Calculated properties

formula	space group	system	theory	remark	half-trace of the in-plane stress tensor (compression negative) [GPa]
cubic GeTe	-	(001) plane strained biaxially by +3%	PBE	-	3.568
ordered Si0.5Ge0.5	Pm	(001) plane strained biaxially by +2%	PBE	-	3.421
ordered Sc0.5In0.5N	R-3m	(11-20)-plane biaxial strain: +3%, cell clamped out of plane	PBEsol	-	12.30
Ge2Ga2Te5	P-3m1	(0001) plane strained biaxially by +2.4%	LDA	-	1.722
TiSiO4	C2	(001) plane strained biaxially by +0.5%	WC	-	0.727
α-Si3N4	-	(0001)-plane biaxial strain: +1.5%, cell clamped out of plane	PBE	-	7.687
CdZn2O3	Imm2	(001)-plane biaxial strain: +3%, cell clamped out of plane	PBEsol	-	7.096
Ba2SrTi3O9	Cmm2	(010)-plane biaxial strain: -3.6%, cell clamped out of plane	PBEsol	-	-16.70
YCu4Al8	I4/mmm	(100) plane strained biaxially by +1%	PBE	doubtful	1.997
RbCdSb	P4/nmm	(001) plane strained biaxially by +2.4%	rSCAN	-	0.990
Ge2Sb2Te5	Cm	(001)-plane biaxial strain: +3%, cell clamped out of plane	rev-vdW-DF2	-	2.313
LuRuB	P-62m	-1% biaxial strain in the (0001) plane	PBEsol	-	-2.811